Within DFT-PBEsol, anatase TiO2:Mg (1 Mg replacing Ti, 1 O vacancy, 12-formula-unit cell) (energetically most favorable arrangement found, stress-free cell (P1), referred to ideal anatase axes with a ≤ b, mechanically clamped single-domain response at 0 K) (remark: the same calculation in r2SCAN+rVV10 missed its lab check) is found to have an average static dielectric constant of 38.2, a static dielectric constant ε_0 in the a direction of 45.5, a b-axis static k value of 45.1 and a static relative permittivity along the c axis of 24.1. dual cation-doped m-ZrO2 (P21/c) with Al on 3.12% and Gd on 3.12% of cation sites and charge-compensating vacancies on 1.56% of O sites (zero stress, one Zr30AlGdO63 special quasirandom structure (SQS)) was studied in DFT-HSE06, where its average clamped static dielectric constant equals 19.4, its smallest eigenvalue of the static ε_r tensor at zero strain change equals 16.8, its intermediate principal low-frequency dielectric constant at constant strain, ionic plus electronic equals 20.2 and its greatest principal value of the static relative permittivity tensor at zero strain change equals 21.1.